Calculated properties

monoclinic C11H15N3O3 (P2_1) / r²SCAN+rVV10 / bulk modulus 12 GPa
tetragonal Hf5RuZn4 (P4/mmm) / r²SCAN / bulk modulus 139 GPa